First-principles data

Task: estimate the DFT-r2SCAN result for the bcc Mo(110)/bcc Mo(110) contact with a bcc Nb(110) interlayer 4 atomic planes thick (bottom → top, ε_max = 3.1%, close-packed rows ∥) (remark: an idealized interface).
Answer: interlayer distance between the lower Mo and Nb 2.28 angstrom and smallest nearest-neighbour Mo–Nb separation between the lower molybdenum crystal and the niobium 2.78 angstrom

Q: What does DFT-r2SCAN give for the Σ27 (552)[1-10] symmetric tilt grain boundary in bcc Mo (remark: not checked against measurements)?
A: The W_sep (work of separation) is 4.24 J/m2.